Simulation summary

* DyTi2Co2 (space group I4/mmm), +0.75% uniaxial strain along [100]: PBEsol+U+SOC net spin moment 1.03 μB per atom